Compound & Case & Method & Remark & Transition-state energy referenced to the reactants at infinite separation [eV] & Energy barrier with respect to the adsorbed state [eV] & Inhibitor-induced shift in transition-state energy (inhibited minus uninhibited surface, each at its best site) [eV] & Reaction energy to the adsorbed products, relative to the separated reactants [eV] & Reaction energy from the separated reactants to the separated products [eV] \\
\hline
a-SiO$_{2}$ (4.1 OH/nm²) & reaction Ru(acac)2(CO)2 → Ru(acac)2(CO)* + CO (Ru(acac)2(CO)2 = bis(acetylacetonato)dicarbonylruthenium) at a full inhibitor layer of acetic acid (bound by AcOH + OH* → C2H3O2* + H2O; 3.4 per nm²), less one molecule per cell,, 1.45 nm² surface unit cell & HSE06-D3(BJ)//r²SCAN+rVV10 & not checked against measurements; one patch of a glass that a learned potential made; the slab has a lower form & 0.95 & 2.02 & 0.42 & 0.46 & 0.72 \\